We ran hybrid DFT (HSE06) on Al2 As1 In3 N2 P2 [Cm] and found that its alloy formation enthalpy from the Cm parent compounds In₃Al₂N₃P₂ and In₃Al₂As₃P₂ is 72.09 meV per atom.

When Ru2 Si1 [I4/mmm] (in the unit cell of Pt₂Si) is calculated with hybrid DFT (HSE06), the calculated band gap is 0.00 eV.

When Cu [Fm-3m] (+2% uniaxial strain along [110]) is calculated with DFT-PBEsol, the e-ph coupling constant is 0.122 and the conduction-electron mean free path at 300 K is 40.22 nm. Experiment gives unstrained Cu (Fm-3m) an electron–phonon coupling constant of 0.13 (tunnelling).

We ran hybrid DFT (HSE06) on WRu2Cu [Ama2] and found that its D(E) averaged from about 0.2 eV below to about 0.2 eV above E_F is 0.544 states/eV per atom.

We ran MVS on Ca6 Hf1 S8 [Fm-3m] and found that its electron effective mass m* is 0.56 mₑ.

We ran MACE-MPA-0 (machine-learned potential) on C2 Hf1 N2 Ti3 [Cmmm] and found that its ΔH_f is -1.36 eV atom⁻¹.

We ran DFT (r2SCAN) on ScZrN2 [P4/mmm] (-1.5% uniaxial strain along [110], other dimensions held) and found that its D(E) averaged from about 0.2 eV below to about 0.2 eV above E_F is 0.211 states/eV per atom, its average v_F is 9.065 10⁵ m/s, its strain energy per atom is 4.401 meV per atom and its uniaxial tensile stress (negative in compression) is -8.244 GPa.

We ran DFT (r2SCAN) on B4 Ti1 Zr1 [P6/mmm] (1/1 superlattice) (remark: doubtful: two programs disagree under PBEsol) and found that its phonon-limited basal-plane resistivity at 300 K is 5.277 μΩ cm, its phonon-limited electrical resistivity ρ_c at 300 K is 7.699 μΩ cm and its e-ph coupling constant is 0.116.

When BaMnGa2Ge [P4/mmm] (+2.4% biaxial strain in the (100) plane, other dimensions held) is calculated with hybrid DFT (HSE06), the D(E) averaged from about 0.2 eV below to about 0.2 eV above E_F is 0.317 states/eV per atom, the strain energy per atom is 16.14 meV per atom and the half-trace of the in-plane stress tensor (compression negative) is 4.923 GPa.

When InAl3P3Sb [Pmm2] (+3% biaxial strain in the (001) plane, other dimensions held) is calculated with DFT (r2SCAN), the lowest optical phonon frequency at Γ (imaginary shown as negative) is 68.98 cm^-1.

We ran r2SCAN+SOC on Ga1 In1 Nb1 [Cmcm] and found that its volume per atom is 18.4 Å³/atom.

When C3 Mg2 [C2/m] is calculated with DFT (LDA), the calculated band gap is 1.69 eV.